Simulation summary

compound  space group  method  result
Zn$_{11}$Ca$_3$  Immm  SevenNet-0 (machine-learned potential)  Voigt–Reuss–Hill shear modulus 13.44 GPa; Hill Young's modulus E$_H$ 37.07 GPa; VRH Poisson's ratio 0.379; speed of sound (longitudinal, polycrystalline) 3.628 km/s; isotropic aggregate V$_S$ 1.599 km/s; θ$_D$ from elastic constants 201.6 K
Sc3Ru2Cu  P4/mmm  PET-OMat-S (machine-learned potential)  Voigt–Reuss–Hill shear modulus 41.73 GPa; Hill Young's modulus E$_H$ 111.2 GPa; c$_{11}$ 190.7 GPa; c$_{12}$ 65.97 GPa; c$_{13}$ 86.82 GPa; c$_{33}$ 140.9 GPa
Bi$_2$InPd$_6$  P$\bar{6}$2m  MACE-MPA-0 (machine-learned potential)  Voigt–Reuss–Hill shear modulus 24.88 GPa; Hill Young's modulus E$_H$ 69.46 GPa; c$_{11}$ 153.7 GPa; c$_{12}$ 104.1 GPa; c$_{13}$ 93.59 GPa; c$_{33}$ 123.5 GPa
AlGa$_5$P$_2$As$_4$  Cm  PET-OMat-S (machine-learned potential)  Voigt–Reuss–Hill shear modulus 41.87 GPa; Hill Young's modulus E$_H$ 103.4 GPa; largest normal-mode wavenumber at the simulation cell's Brillouin-zone center 364.4 cm^-1; VRH Poisson's ratio 0.235; hardness (Vickers, empirical estimate) 6.322 GPa; speed of sound (longitudinal, polycrystalline) 5.189 km/s
VMnSb$_2$O$_8$  Cmmm  SevenNet-l3i5 (machine-learned potential)  Voigt–Reuss–Hill shear modulus 70.22 GPa; Hill Young's modulus E$_H$ 184.6 GPa; VRH Poisson's ratio 0.314; speed of sound (longitudinal, polycrystalline) 6.768 km/s; isotropic aggregate V$_S$ 3.524 km/s; θ$_D$ from elastic constants 517.4 K
NiCo$_3$Ti$_8$  C2/m  EAM (force field)  Voigt–Reuss–Hill shear modulus 35.14 GPa; Hill Young's modulus E$_H$ 96.11 GPa; largest normal-mode wavenumber at the simulation cell's Brillouin-zone center 303.4 cm^-1; mixing enthalpy with respect to I4/mmm Ti$_2$Co and I4/mmm Ti$_2$Ni 0.085 meV/atom; VRH Poisson's ratio 0.368; speed of sound (longitudinal, polycrystalline) 5.493 km/s
Ag$_4$K$_4$Rb$_4$As$_3$P  Cm  PET-OMAD-S+D3(BJ) (machine-learned potential)  Voigt–Reuss–Hill shear modulus 14.25 GPa; Hill Young's modulus E$_H$ 36.14 GPa; largest normal-mode wavenumber at the simulation cell's Brillouin-zone center 302.9 cm^-1; mixing enthalpy with respect to P21/m RbKAgP and P21/m RbKAgAs 0.939 meV/atom; VRH Poisson's ratio 0.268; speed of sound (longitudinal, polycrystalline) 3.182 km/s
InAsO4  I41/amd  MACE-MPA-0+D3(BJ) (machine-learned potential)  Voigt–Reuss–Hill shear modulus 49.01 GPa; Hill Young's modulus E$_H$ 131.1 GPa; c$_{11}$ 192.5 GPa; c$_{12}$ 59.49 GPa; c$_{13}$ 112.8 GPa; c$_{33}$ 337.4 GPa